Calculated properties

α-cristobalite SiO2(101) with 4.9 single silanols per nm², reaction O-Ti(C5H5)(NMe2)2* + NH3 → O-Ti(C5H5)(NH2)(NMe2)* + HNMe2 (co-reactant's ligand exchange; following O-H* + TiCp(NMe2)3 → O-Ti(C5H5)(NMe2)2* + HNMe2; the grafted Ti is bonded to one O of the surface), 1.63 nm² cell by r²SCAN+rVV10 → highest occupied level of the slab (before the step, relative to vacuum) -5.41 eV, lowest unoccupied level of the slab (before the step, relative to vacuum) -2.15 eV, highest occupied level of the slab (after the step, with any gaseous product gone, relative to vacuum) -5.86 eV, lowest unoccupied level of the slab (after the step, with any gaseous product gone, relative to vacuum) -2.51 eV
fluorinated monoclinic HfO2(-111), with 18.3 F per nm², F atom (bonded to Mo; F-Mo 1.81 Å) of intact adsorbed MoF6, coverage 0.76 per nm² by PBEsol ΔSCF on r²SCAN+rVV10 geometries (remark: not checked against measurements; the surface is metastable, as it has a lower form; a bond of the surface opens; less sure, as electrons probably drifted into a level that the hole pulls down) → core-level F 1s binding-energy shift (relative to F bonded to Mo in gaseous MoF6) 0.32 eV
the reaction Ru(CO)4* → Ru(CO)3* + CO* on Ru(0001) by harmonic transition-state theory on optB88-vdW//rev-vdW-DF2 (remark: the same calculation in rev-vdW-DF2 missed its lab check on barriers; a ligand is bound by another atom than usual; it probably has a faster way to split; an earlier saddle may be higher) → log10 of the forward rate constant in s⁻¹ (200 °C) 12.5, log10 of the forward rate constant in s⁻¹ (300 °C) 12.8, log10 of the forward rate constant in s⁻¹ (400 °C) 12.9, log10 of the backward rate constant in s⁻¹ (300 °C, per site at unit coverages) 6.9
free-standing (001) slab of tetragonal (P42/nmc) Hf0.5Zr0.5O2 with 6 cation layers, indexed on a 3.6 × 3.6 × 5.2 Å cell, Hf and Zr in alternate planes, with 2 NH3 taken up on each face per 26 Å² cell by r²SCAN+rVV10 (remark: not checked against measurements; the bare film is only metastable; it may have no barrier to the lower form; only metastable) → energy change from the bare film (per NH3 taken up, negative if favorable) -0.914 eV
RuSi in Pm-3m, vacancy-assisted zinc migration, on Ru's site, paired with a vacancy of Ru by RPBE on r²SCAN geometries (remark: the same calculation in r2SCAN missed its lab check; an upper bound) → activation energy of diffusion at a fixed vacancy concentration 3.17 eV
SiH2Cl2* → SiH2Cl* + Cl* on Ni/Si-terminated NiSi(111) with 1.9 Me-amd per nm², 1.54 nm² cell, Me-amd: N,N'-dimethylacetamidinate by rev-vdW-DF2 (remark: this method missed its lab check on clean surfaces' barriers; the search may have missed a lower arrangement of the layer; getting through the layer probably has a higher barrier; an earlier saddle may be higher; the clean surface's cell may differ in width; the clean surface's value is doubtful; it binds differently on the clean surface; the top lies below the separated reactants or products) → energy of the transition state less that on the clean surface, both relative to the gas -0.55 eV
Ge4SeS3 in P-1, tin dopant on a selenium site (Sn_{Se}), an ordered alloy, in the growth that favours it most, with chemical potentials relative to the elements of -0.47 eV for Sn and -0.48 eV for Se by r²SCAN+rVV10 with HSE06 band edges (remark: not checked against measurements) → formation energy with Fermi level at valence band top (charge -2) 4.06 eV
Ag at the Σ3 (112)[1-10] symmetric tilt grain boundary in fcc Rh, one solute atom per 0.71 nm² by r²SCAN (remark: only its sign was checked against measurements) → Rice-Wang change in the work of separation per solute atom (negative if embrittling) (solute left where the cleavage finds it) -0.36 eV, change in the work of separation per area (solute left where the cleavage finds it) -0.08 J/m²